{"compound": "Zr2SiC", "space_group": "P63/mmc", "system": "(0001) plane strained biaxially by +1%", "method": "MACE-MPA-0 (machine-learned potential)", "total energy per atom referenced to zero strain [meV atom⁻¹]": 2.827, "mean in-plane stress (negative in compression) [GPa]": 2.739}
{"compound": "MnTiO4", "space_group": "P21/c", "system": "(001) plane strained biaxially by +2%", "method": "PBEsol", "remark": "doubtful", "harmonic mean of the directional hole effective masses [m_0]": 1.871}
{"compound": "Sr2LuAsO6", "space_group": "C2/m", "method": "HSEsol", "calculated E_g (direct) [eV]": 5.404}
{"compound": "V2La2B3", "space_group": "C2/m", "system": "lattice fixed to that of La2V2C3", "method": "rMS-RPBEl", "density of electronic states g(E) within roughly 0.2 eV on either side of the Fermi level [states/eV per atom]": 0.625}
{"compound": "Ni2Au3Ba", "space_group": "P6/mmm", "method": "r²SCAN", "formation enthalpy [eV atom⁻¹]": -0.3}
{"compound": "Cu4Pt3Ta3", "space_group": "P3m1", "method": "LDA", "remark": "doubtful: it includes the strain energy of another functional's geometry", "formation enthalpy [eV atom⁻¹]": 0.0}
{"compound": "L12 GaFe3", "system": "120° magnetic order", "experiment": "GaFe3 (Fm-3m): ordered moment 1.5 μB (for Fe, 298 K, site A)", "method": "SOGGA", "density of electronic states g(E) within roughly 0.2 eV on either side of the Fermi level [states/eV per atom]": 1.328, "Fermi-surface average of v_F [10⁵ m/s]": 1.278, "largest on-site spin moment [μB]": 1.961, "energy difference E − E(ferromagnetic start) [meV per Fe atom]": 254.6}
{"compound": "GaZnNi2Fe4", "space_group": "P-4m2", "method": "MS-B86bl", "remark": "doubtful: it includes the strain energy of another functional's geometry", "formation enthalpy [eV atom⁻¹]": -0.1}
{"compound": "K4Au2PBi", "space_group": "Amm2", "system": "[100] axis strained uniaxially by -2%", "method": "LMBJ", "remark": "doubtful", "harmonic mean of the directional hole effective masses [m_0]": 2.144}
{"compound": "W", "space_group": "Fd-3m", "system": "+0.75% biaxial strain in the (001) plane", "method": "PET-OMat-S (machine-learned potential)", "total energy per atom referenced to zero strain [meV atom⁻¹]": 1.464, "mean in-plane stress (negative in compression) [GPa]": 1.800}
{"compound": "WNbV10", "space_group": "P2/m", "method": "r²SCAN", "density of electronic states g(E) within roughly 0.4 eV on either side of the Fermi level [states/eV per atom]": 1.436, "configurational energy (C2/m ordering taken as zero) [meV atom⁻¹]": -1.976}
{"compound": "Ga3Al2N3As2", "space_group": "C2", "system": "(001) plane strained biaxially by -3%", "method": "r²SCAN", "effective mass of electrons [m_0]": 0.34}
{"compound": "COS", "space_group": "R3m", "system": "(10-10) plane strained biaxially by -1%", "method": "rev-vdW-DF2", "mean in-plane stress (negative in compression) [GPa]": -0.254}
{"compound": "In3LiSb2Te2", "space_group": "P-4m2", "method": "PBEsol", "lowest optical phonon frequency at Γ (imaginary shown as negative) [cm⁻¹]": 33.10}
{"compound": "MoAl", "space_group": "I41/amd", "method": "PET-OMat-S (machine-learned potential)", "total energy with respect to the C2/m structure [meV atom⁻¹]": -42.58}
{"compound": "BaSrHgP2", "space_group": "Cmc21", "method": "LDA", "harmonic mean of the directional hole effective masses [m_0]": 0.245}